Calculated properties

LDA predicts that polar orthorhombic (Pca21) ZrO2 with Lu on 6.25% of the cation sites and compensating vacancies on 1.56% of the O sites ((111) film at -2% biaxial strain, one quasi-random Zr30Lu2O63 cell) (remark: not checked against measurements) has a mean strain-clamped static permittivity, electronic plus ionic of 23.9, a through-thickness static dielectric constant at fixed strain of 24.2, a mean optical dielectric constant of 5.42, a clamped static relative permittivity along a (long axis) of 20.0, a κ along b (static, fixed strain) of 24.6 and a clamped static relative permittivity along the polar axis c of 27.1.
B2GP-PLYP-D3(BJ)//ωB97X-D3(BJ) predicts that the gas-phase dissociative electron attachment e⁻ + MoO2Cl(OMe) → MoOCl(OMe) + O⁻ (remark: not checked against measurements) has a reaction threshold energy from thermochemistry at 0 K of 5.26 eV.
ωB97M-V/SMD//B3LYP-D4 gives HF2⁻ attack on a Si(GeH3)2(OH)-GeH3 cluster representing SiGe with Si–Ge bond rupture in aqueous medium (with 3 extra explicit water molecules and 1 M etchant, via an associative route) (remark: this method missed its lab check; in ωB97M-V/SMD it lies below a neighboring minimum, so is no barrier from that side) a free energy of the H-transfer transition state TS3 relative to the isolated reactants at 25 °C of 59.1 kJ/mol.
RPBE-D3//r2SCAN+rVV10 predicts that adsorbed CH3I on alpha-cristobalite SiO2(101), 4.9 single SiOH/nm² (adsorbed without dissociation, 0.61/nm²) (remark: the same calculation in r2SCAN+rVV10 missed its lab check) has an adsorption energy, defined as E(adsorbate/surface) − E(surface) − E(free adsorbate) of -0.39 eV.
r2SCAN + Boltzmann transport with a constant mean free path predicts that C11b Ti2Pd (crystal structure from r2SCAN) (remark: this method missed its lab check; the bands' parts of the mean Hall coefficient nearly cancel, so unequal scattering could change even its sign) has a 295 K ordinary Hall coeff. (low field, B along a, − for electrons, + for holes) of 0.617 ×10⁻¹⁰ m³/C, an initial slope dρ_H/dB of the ordinary Hall resistivity at 295 K for B ∥ c (negative if electron-like) of -0.287 ×10⁻¹⁰ m³/C and a direction-averaged ordinary low-field Hall coefficient R_H at 295 K (negative for electrons) of 0.316 ×10⁻¹⁰ m³/C.
r2SCAN+rVV10//rev-vdW-DF2 predicts that splitting of chemisorbed SiH2CH3 into adsorbed SiHCH3 and a hydrogen adatom on Si-terminated Mo5Si3(110) (remark: not checked against measurements) has a reaction energy with each species adsorbed separately of -0.13 eV.
ωB97M-V with measured sublimation enthalpies gives the reaction MoH2Cp2(g) + 5/6 (CH3)3CNH2(g) → Mo(s) + 7/3 cyclo[CH2CH2CH2CHCH](g) + 5/6 CH3CN(g) (remark: this method missed its lab check) a Δ_rH(298 K) of -0.62 eV.
r2SCAN-D4//ωB97X-D3(BJ) gives gaseous CFBr3 (name: tribromofluoromethane) (remark: this method's mean absolute error is over its lab check's limit) a vertical IP of 10.00 eV.
CCSD(T)//ωB97X-D3(BJ) predicts that the gas-phase DEA pathway of CrO2Cl(NH2) with CrO2Cl⁻ as the ionic fragment and NH2 as the neutral fragment (remark: not checked against measurements; some of this molecule's thresholds have a large triples correction) has a reaction threshold energy from thermochemistry at 0 K of -0.02 eV.
PBEsol on HSE06 geometries gives Hf-site Ga in HfZrO4 (space group No. 7) (polar orthorhombic phase, Hf and Zr in alternate (001) planes, charge +1, spin 1, about C1 symmetry, nucleus: O with 2 Hf at 2.09 to 2.19 Å, 1 Zr at 2.24 Å and 1 O at 2.26 Å, 5.03 Å from the atom with the most spin) (remark: a lower, rearranged state exists) an isotropic ¹⁷O hyperfine constant A_iso of -19.4 MHz, an anisotropic part b of the ¹⁷O hyperfine interaction (A∥ = a_iso + 2b) of -27.4 MHz, a ¹⁷O quadrupolar coupling constant C_Q of -4.43 MHz and a net unpaired spin inside the atomic Voronoi polyhedron of 0.350 electrons.
LAK on r2SCAN geometries predicts that a Zn atom (bonded to 4 O at 1.91 to 2.06 Å) (the higher in coupling of 2 such) in a-In-Zn-O (cation ratio In:Zn = 1:3) (pristine, quenched model 4) (remark: such values missed their lab check; a learned potential made the glass) has a nuclear quadrupole coupling constant C_Q of ⁶⁷Zn of 18.4 MHz.
rev-vdW-DF2//r2SCAN+rVV10 predicts that the reaction N-H* + benzaldehyde → N-(benzaldehyde·H)* on amorphous Si3N4 surface with 4.3 NH2 nm⁻² and 4.3 NH nm⁻² (in-plane cell area 1.16 nm²) (remark: r2SCAN+rVV10 missed its lab check on barriers; its edge-sharing tetrahedra may be unusually reactive; one patch of a glass that a learned potential made; the slab has a lower form) has an activation barrier from the adsorbed state of 0.97 eV and a transition-state energy referenced to the reactants at infinite separation of 0.24 eV.
HISS + one-dimensional multiphonon theory with HSE06 coupling predicts that Ga-site Fe in monoclinic Ga2O3 (Ga site, CN = 6 (O), d_avg = 2.00 Å, M = 5 μB (q = 0), 4 μB (q = -1)) (remark: this level is far from its measurements; such values missed their lab check badly, and real capture can be far faster) has a σ_n(T = 300 K) for direct multiphonon capture of an electron at a defect of charge 0 of 4.4e-16 cm².
LAK on r2SCAN geometries predicts that an In atom (bonded to 5 O; 3.04 Å from the defect) at interstitial H (charge -1; as a hydroxyl; nearest metals In at 2.5 Å, In at 2.6 Å, In at 2.6 Å, In at 2.7 Å and In at 3.0 Å) in amorphous In-Zn oxide (In:Zn = 5:1) (remark: such values missed their lab check, which had only other elements; a learned potential made the glass; it may ionize in a larger cell; metals trap two of the electrons, and in HSE06 such forms are almost never as stable as charge +1; includes a lasting rearrangement of the glass) has a ¹¹⁵In C_Q of 276 MHz.
HSE06 (relaxed in HSE06) + transition-state theory with r2SCAN prefactors predicts that hydrogen interstitial (H_i) in a-In-Ga-Zn-O with In:Ga:Zn = 3:1:2 (model 5 (168 atoms/cell)) (remark: a learned potential made the glass; the activation energy is too high, to judge by measurements; the highest saddle's energy is only estimated) has a common logarithm of the defect's diffusion coefficient in cm² s⁻¹, charge state +1, 100 °C of -16.6, a common logarithm of the defect's diffusion coefficient in cm² s⁻¹, charge state +1, 200 °C of -13.4, a common logarithm of the defect's diffusion coefficient in cm² s⁻¹, charge state +1, 300 °C of -11.3 and a common logarithm of the defect's diffusion coefficient in cm² s⁻¹, charge state +1, 400 °C of -9.8.
B2GP-PLYP-D3(BJ)//ωB97X-D3(BJ) predicts that dissociative electron ionisation of isolated AlH(NiPr2) (products: AlH, rearranged NiPr2⁺, 2 e⁻) (remark: not checked against measurements) has a reaction threshold energy from thermochemistry at 0 K of 7.54 eV.
B2GP-PLYP-D3(BJ)//ωB97X-D3(BJ) predicts that dissociative electron attachment to gas-phase SiHF2I yielding I⁻ and SiHF2 (remark: not checked against measurements) has a reaction threshold energy from thermochemistry at 0 K of 0.40 eV.
r2SCAN+rVV10 gives the zinc-blende phase of Al0.75Sc0.25N in which hafnium substitutes for 8.33% of the cations and carbon for 8.33% of the anions (zero pressure, one Al32Sc12Hf4C4N44 SQS) (remark: not checked against measurements) a relative energy with respect to the wurtzite phase of 135.4 meV per formula unit.
PBE0-D3(BJ)/SMD//B3LYP-D4 predicts that the aqueous cleavage of the B-O bond of B(OH)2-OSi(OH)3 (a cluster model of borosilicate glass) by water (helped by acetic acid) (with 3 extra explicit water molecules and 1 M etchant, via an associative route) (remark: this method missed its lab check) has an effective activation Gibbs energy at 25 °C (maximum rise above the lowest preceding minimum, reactants included) of 43.6 kJ/mol and a log10 k (Eyring, per bond, k in s⁻¹, 25 °C, 1 M etchant) of 5.2.
r2SCAN gives V_Sc on the Al-terminated C15 Al2Sc(111) surface (bulk-truncated surface, most stable termination) (remark: not checked against measurements) an effective formation energy at 300 °C relative to the stoichiometric bulk crystal of 2.57 eV.
HSE06 on r2SCAN geometries predicts that substitutional Al on the Ge site at the 30° Shockley partial dislocation in Ge (space group No. 227) (Burgers vector 1/6⟨112⟩, line along ⟨110⟩, glide plane (111), core structure: glide set, with its core atoms paired along the line, one defect per 16.1 Å of line) (remark: the same calculation in r2SCAN missed its lab check in Si; an electronic state is unsure) has a dislocation binding energy for a Fermi level 0.11 eV above the valence band maximum, positive if attractive of 0.24 eV and a dislocation binding energy for a Fermi level 0.61 eV above the valence band maximum, positive if attractive of 0.24 eV.
DD-PBE0 on HSE06 geometries predicts that Hf-site B in monoclinic HfO2 (space group No. 14) (charge 0, spin 1/2, about C1 symmetry, nucleus: Hf with 7 O at 2.03 to 2.25 Å, 4.22 Å from the atom with the most spin) has a net unpaired spin inside the atomic Voronoi polyhedron of 0.009 electrons.
PBEsol predicts that the band of the Ge-B stretch of BH2 bonded to two Ge (mixed with the skeletal bend at Ge bonded to B, Ge and two Si; the lower in wavenumber of 2 such; one mode per cell) at the reacting site after the step BH3(g) + H* → BH2* + H2(g) (at a surface Ge atom next to Ge) on H/Si(001)-(2×1) (2.4 nm² per periodic cell) (remark: not checked against measurements; the product may have lower forms; rough, from few k-points) has an I_IR per cell (in-plane, x + y) of 38 km/mol.
RPBE//r2SCAN+rVV10 predicts that the removal of one surface atom as ZrF4(g) on fluorinated monoclinic ZrO2(001), with 7.5 bridging F per nm², after adsorbing 0.9 HF per nm² (1.07 nm² cell) (remark: not checked against measurements; an upper bound) has an energy required for removal at the least strongly held site found, any ligands being taken from the surface of 2.30 eV.